First-principles data

PET-OMAD-S (machine-learned potential) gives Ga5PAsSb3 (space group R3m) (+1.6% biaxial strain in the (10-10) plane, other dimensions held) an energy relative to the unstrained structure of 5.215 meV per atom and an average in-plane stress (tensile positive) of 1.985 GPa.